First-principles data

When SrHf2N3 (Immm, No. 71) is calculated with r2SCAN, the formation energy is -1.57 eV/atom. When Cs3Bi2V3O12 (R3c, No. 161) is calculated with G0W0 from r²SCAN (with r²SCAN's spin-orbit coupling added), the calculated least direct gap by G0W0 with spin-orbit coupling is 4.87 eV and the calculated excess of the least direct gap over the band gap by G0W0 with spin-orbit coupling is 0.03 eV. We ran HSE06 on CaPb4Te5 (C2/m, No. 12) and found that its calculated least direct gap is 1.57 eV. When ZrNBr (R-3m) is calculated with r2SCAN, the net magnetic moment is 0.00 μB/atom. We ran PBEsol, with the gap widened to HSE06's on PdO2 (Pnnm) and found that its electronic permittivity with the gap widened to HSE06's is 16.2 and its static permittivity with the gap widened to HSE06's is 17.4. When CuMg(SO4)2 (P21/c, No. 14) is calculated with r²SCAN+U, the calculated band gap is 2.31 eV. When MgCd2As2 (P-3m1, No. 164) is calculated with r²SCAN+rVV10, the shear modulus is 24 GPa and the Young's modulus is 65 GPa. When the (111) face of fluorite-type PtGa2 (Fm-3m, No. 225) is calculated with r2SCAN, the work function is 4.33 eV. Measurements on ScSi (Cmcm) find a resistivity of 30 μΩ cm (293 K). We ran PBEsol on CrB-type ScSi (Cmcm) and found that its phonon-limited resistivity at 300 K is 17.1 μΩ cm. In experiments on MoO2 (P21/c), the formation enthalpy is -588.9 kJ/mol (298 K). When MoO2 (R3m) is calculated with r²SCAN+rVV10, the formation energy is -2.07 eV/atom. We ran r2SCAN on the (100) face of Sc4BS3 (I4/mmm, No. 139) and found that its work function is 3.24 eV. We ran r2SCAN on the (110) face of La3VO7 (Cm, No. 8) (remark: may be polar) and found that its surface energy is 0.87 J/m2. We ran r²SCAN+rVV10 on the (01-1) face of (NO)(B2F7) (P1, No. 1) and found that its surface energy is 0.16 J/m2. We ran r2SCAN on TiW7C (P4/mmm, No. 123) and found that its volume is 14.9 Å³/atom. We ran HSE06 on Ra2ZrSi2O8 (P4bm) and found that its calculated least direct gap is 6.04 eV and its calculated band gap with spin-orbit coupling is 5.84 eV. We ran Boltzmann equation in PET-MAD, on a structure that the potential relaxed and DFT didn't on Sr4Si4C3 (P21) (temperature: 300) and found that its mean width of the phonons, as a share of their frequency, at 300 K by the Boltzmann equation in a learned potential is 4.36 %, its share of the lattice thermal conductivity that is tunnelling between modes at 300 K by the Boltzmann equation in a learned potential is 29.81 %, its share of the heat-carrying phonons' scattering that is by four-phonon collisions at 300 K by the Boltzmann equation in a learned potential is 13.4 % and its free path beyond which half of the heat is carried at 300 K by the Boltzmann equation in a learned potential is 9.0 nm. We ran r2SCAN on Ca3Y2Cu5O10 (P4/mmm) (wavelength: 633, thickness: 10) and found that its least plasma energy over polarisations is 0.64 eV, its ratio of the second-greatest to the greatest of the three principal plasma energies is 1, its width of the clear window above the lowest plasmon is 0.26 eV, its reflectance at 633 nm is 15 %, its plasmonic quality −ε1/ε2 at 633 nm is 0.00 and its lightness L* is 41. When In2Si2O7 (P41212) is calculated with r2SCAN, the formation energy is -2.46 eV/atom. When Be3GeS5 (C2221, No. 20) is calculated with DD-r²SCANH with spin-orbit coupling, the excess of the least direct gap over the band gap by DD-r2SCANH is 0.09 eV. When Li2CoFeO4 (P2/m, No. 10) (wavelength: 193) is calculated with HSE06, the refractive index at 193 nm on HSE06's bands is 2.10 and the birefringence at 193 nm on HSE06's bands is 0.508. When Mg5Ga3 (I4/mcm) is calculated with r2SCAN, the width of the hyperbolic range of photon energy is 0.00 eV, the chroma C* is 2, the lightness L* is 92, the redness a* is 0.00, the yellowness b* is 2 and the least plasma energy over polarisations is 5.23 eV. We ran strained cells' levels (r²SCAN, without spin-orbit coupling) on SrPt2As2 (P21/c, No. 14) (temperature: 600, bands: hse06, carriers: electrons, doping: 19) and found that its electrons' deformation potential is 1.3 eV. When monoclinic Cu2SiS3 is calculated with Meep, on r²SCAN with the gap of HSE06, the wire-grid extinction ratio at 248 nm is 49.5 dB and the wire-grid transmittance at 248 nm is 40 %. When Nb2SiTe4 (P-1, No. 2) (temperature: 300) is calculated with Boltzmann equation in the hybrid HSE06+D3 (remark: relaxed again to a volume 10% smaller than its try's), the mean width of the phonons, as a share of their frequency, at 300 K by the Boltzmann equation in HSE06 is 0.69 % and the share of the lattice thermal conductivity that is tunnelling between modes at 300 K by the Boltzmann equation in HSE06 is 0.68 %. When TlCu3In6GeSe13 (R3) is calculated with r²SCAN+rVV10, the shear modulus is 16 GPa and the Young's modulus is 42 GPa. When ThMg3Ru4 (R-3m) is calculated with r²SCAN, from the Fermi surface, the mean plasma frequency is 3.14 eV. We ran Boltzmann transport at a constant relaxation time (r²SCAN's bands fitted to HSE06's, with spin-orbit coupling) on delafossite CuBO2 (temperature: 600, bands: hse06, doping: 21) and found that its Seebeck coefficient with 10²¹ holes per cm³ at 600 K from the bands alone is 225 μV/K, its conductivity mass with 10²¹ holes per cm³ at 600 K is 1.25 mₑ, its complexity factor with 10²¹ holes per cm³ at 600 K is 10.4, its peak power factor with holes at 600 K for 10 fs is 114.4 μW/(cm K²), its peak power factor with holes at 600 K for 10 fs along the best axis is 128.7 μW/(cm K²) and its ratio of the best axis's peak power factor with holes at 600 K to the worst axis's at that doping is 1.5. When the (221) face of W3Tc (Fm-3m, No. 225) is calculated with r2SCAN, the surface energy is 3.46 J/m2. We ran r2SCAN on NaFeS2 (I-42d, No. 122) and found that its shear modulus is 10 GPa and its Young's modulus is 27 GPa. We ran r2SCAN on magnesium silver antimonide (MgAgSb) (P-43m, No. 215) and found that its formation energy is -0.26 eV/atom. When VMnCo2Sb2 (P-4m2, No. 115) is calculated with r2SCAN, the calculated band gap is 0.00 eV. When CaBe3O4 (P-62c, No. 190) is calculated with TASK, the calculated excess of the least direct gap over the band gap in TASK is 0.00 eV.